clean (100) surface of silicon with p(2×2) ordering of buckled dimers, W atom (in Cl3W; bonded to 3 Cl, and to 4 Si of the surface) of reacted WCl5 (split into Cl3W (on Si) and 2 × Cl (on Si)), areal coverage of 0.85 per square nanometer by r2SCAN+rVV10 (remark: other products may be lower) -> shortest bond length W-Cl 2.25 Å, longest bond length W-Cl 2.50 Å, shortest bond length W-Si (to the surface) 2.57 Å, longest bond length W-Si (to the surface) 2.98 Å, height above the adsorbate-free surface's top heavy atom 1.4 Å